Simulation summary

Q: What does PBEsol give for Cu2 Dy1 Sn2 (space group I4/mmm, no. 139)?
A: The magnetic moment is 0.91 Bohr magnetons per atom.

Q: What does PBEsol give for Mn3Pd5 (space group P4/mmm) (spins ferromagnetic)?
A: The magnetic moment is 1.68 Bohr magnetons per atom.